## Mo (Im-3m), ordered alloy with Sn on 1 of 16 Mo sites, neutral Mo15Sn cell of symmetry Pm-3m, in tension along [100], other stresses relaxed
r2SCAN meta-GGA results
true tensile stress at 15% strain: 23.8 GPa
true tensile stress at 17.5% strain: 22.6 GPa

## hydroxyl-covered monoclinic HfO₂(1̄11) with OH densities of 2.3 nm⁻² (terminal) and 2.3 nm⁻² (bridging), O atom (bonded to C; O-C 1.14 Å; one of 2 alike) of intact adsorbed Cr(CO)6, adsorption density 0.76 nm⁻²
HSE06 ΔSCF on r²SCAN+rVV10 geometries results
remark: its lab check passed, but had no case like this; a bond of the surface opens; less sure, as electrons probably drifted into a level that the hole pulls down
O 1s BE (vs. E_vac of the adsorbate-free surface, one-point calibration to experiment): 538.53 eV
ΔE_B(O 1s) relative to the substrate line: 3.34 eV

## clean InP(110) slab, N atom (in C2H6N; bonded to 2 C, and to In of the surface) of the adsorbed product of the step Ti(NMe2)4 → Ti(NMe2)3* + NMe2*, adsorption density 0.68 nm⁻²
HSE06 ΔSCF on r²SCAN+rVV10 geometries results
remark: not checked against measurements; the product may have lower forms
N 1s photoemission binding-energy shift ΔE_b from the N site bonded to 2 C and Ti in an isolated TDMAT molecule: -1.12 eV

## the gas-phase protolysis SiH2IOH + H2O → SiH2(OH)2 + HI
transition-state theory with Eckart tunneling on ωB97M-V//ωB97X-D3(BJ) results
remark: this method missed its lab check on rates
log10 P_rxn (per collision, T = 100 °C, high-pressure limit): -11.2
log10 P_rxn (per collision, T = 200 °C, high-pressure limit): -9.8
log10 P_rxn (per collision, T = 300 °C, high-pressure limit): -8.9
log10 P_rxn (per collision, T = 400 °C, high-pressure limit): -8.3